DFT results

formula & space group & system & functional & onset of strong absorption (10 per μm) [eV] & reflectance at 589 nm [%] & refractive index at 589 nm & extinction coefficient at 589 nm & refractive index at 193 nm & extinction coefficient at 193 nm \\
\hline
tetragonal BaGeN2 & I-42d & - & HSE06 & 4.404 & 16.05 & 2.337 & 0.000 & 2.764 & 1.188 \\
tetragonal Cu3PS4 (copper(I) tetrathiophosphate) & I-42m & As dopant on a P site (As_{P}), 1 in 4 & r2SCAN & 1.846 & 31.20 & 3.269 & 0.883 & 2.221 & 1.336 \\
rhombohedral KOsF6 (potassium hexafluoroosmate(V)) & R-3m & - & r²SCANh & 5.567 & 5.564 & 1.617 & 0.000 & 1.607 & 1.570 \\
In3WO3F3 & R3 & - & r2SCAN & 2.378 & 25.66 & 3.054 & 0.009 & 1.852 & 0.943 \\